V15Ru (Pm-3m) was studied in vdW-DF-cx, where its density of states N(E) averaged over approximately E_F ± 0.4 eV equals 1.475 states/eV per atom.